Computed values

## MnFe2PdNi2 (space group P4/mmm), (110) surface, 3.7 Å film
BEEF-vdW results
work function: 4.66 eV

## Pd3 Se2 (space group Cmcm), (100)-oriented surface, 5.4 Å thick layer
r2SCAN+SOC results
work function: 4.93 eV

## Cu1 Ge1 Sc1 (space group P-62m), (10-10)-oriented surface, 5.6 Å thick layer
DFT-PBEsol results
work function: 3.36 eV

## Ag5 Se6 Sn1 (space group C2/m), (010)-oriented surface, 17.3 Å thick layer
DFT-PBEsol results
work function: 4.93 eV

## Hf1 Mg1 Zn1 Zr1 (space group P4mm), (110)-oriented surface, 10.9 Å thick layer
r2SCAN+SOC results
work function: 3.82 eV

## InSe, (001) film, about 9 Å thick, with Pb for the outermost In
DFT-r2SCAN results
work function: 3.23 eV

## Al3 Ni7 (space group C2/m), (010)-oriented surface, 7.3 Å thick layer
r2SCAN+rVV10 results
work function: 4.77 eV

## Sn1 Y2 Zn1 (space group P21/m), (010)-oriented surface, 4.2 Å thick layer
DFT-PBEsol results
work function: 3.25 eV